Computed values

Task: estimate the DFT (r2SCAN) result for Ag2ClF2 [Fddd].
Answer: average volume per atom 16.9 Å^3/atom

Q: What does r2SCAN+rVV10 give for the thallium gallium telluride Tl2Ga2Te3 [C2/m]?
A: The E_f is -0.37 eV atom⁻¹.

Task: estimate the DFT (r2SCAN) result for SrSc2MgAu4 intermetallic [R-3m].
Answer: average Bader charge of Sr 1.41 e, average Bader charge of Sc 1.63 e, average Bader charge of Mg 1.60 e and average Bader charge of Au -1.57 e

Task: estimate the DFT (r2SCAN) result for RhPd6Pt intermetallic [P4/mmm].
Answer: μ_0M 0.38 T and spin polarization ratio at the Fermi level -45 %

Q: What does r2SCAN+SOC give for C7H5I2O2Re [C2/m]?
A: The SOC-induced valence-band spin splitting is 0.00 meV, the spin-splitting parameter α of the valence band is 0.00 eV Å, the conduction-band spin splitting is 0.00 meV and the spin-splitting coefficient α_CB is 0.00 eV Å.

Task: estimate the DFT (r2SCAN) result for Ca2CuO2Cl [R-3m].
Answer: average Bader charge of Ca 1.57 e, average Bader charge of Cu 0.46 e, average Bader charge of O -1.37 e and average Bader charge of Cl -0.84 e

Task: estimate the DFT (r2SCAN) result for Rh2AuZn3 intermetallic [P4/mmm].
Answer: interband ε_2 at 0.5 eV 46, interband ε_2 at 0.75 eV 45, interband ε_2 at 1 eV 33, interband ε_2 at 1.25 eV 26, interband ε_2 at 1.5 eV 25 and interband ε_2 at 2 eV 18

Q: What does r2SCAN shifted to the HSE06 gap give for Rb2Ca(CO3)2 [R-3m]?
A: The direct absorption onset at α = 1 μm⁻¹ is 7.85 eV, the calculated absorption onset relative to the band gap is 1.47 eV, the direct absorption onset at α = 10 μm⁻¹ is 8.11 eV, the direct optical absorption coefficient α at λ = 589 nm is 0.00 per μm and the maximum theoretical PV efficiency for a 0.5-micrometer-thick absorber (direct absorption only) is 0.0 %.

Task: estimate the r2SCAN+U result for Rb2Cr2O(AsO4)2 [Pnma].
Answer: effective mass of electrons along the crystallographic b axis 0.84 mₑ and a-axis electron effective mass 24 mₑ

Q: What does DFT (r2SCAN) give for the thallium zinc gallium oxide TlZnGaO4 [R3m]?
A: The E_f is -1.48 eV atom⁻¹.

Q: What does DFT (r2SCAN) give for the lanthanum nickel arsenide La2Ni3As [Fmmm]?
A: The per-atom electron population of the occupied As(4s) states is 1.5, the centre of gravity of the occupied As 4s states with respect to the Fermi energy is -11.29 eV, the per-atom electron population of the occupied As(4p) states is 3.8 and the centre of gravity of the occupied As 4p states with respect to the Fermi energy is -3.48 eV.

Task: estimate the DFT (r2SCAN) result for Au2TiIn [Fm-3m].
Answer: L* value 78, CIE a* -1, colour coordinate b* -4 and CIELAB chroma C* 4